Simulation summary

ErLiS2 in R-3m, rhombohedral, (10-14) face; r2SCAN meta-GGA; E_surf: 0.54 J m⁻²